Computed values

Calculations on a tungsten-on-hafnium substitution in monoclinic HfO2 (charge -2, spin 1, about C1 symmetry, nucleus: Hf with 7 O at 2.01 to 2.27 Å, 3.19 Å from the atom with the most spin) with HSE06 (remark: hardly checked against measurements for such a metal; this charge is never the stable one; the isotropic part lacks core polarization) yield a principal ¹⁷⁷Hf hyperfine value (smallest in size) of 10.1 MHz, a principal ¹⁷⁷Hf hyperfine value (middle in size) of 10.5 MHz and a principal ¹⁷⁷Hf hyperfine value (largest in size) of 11.2 MHz.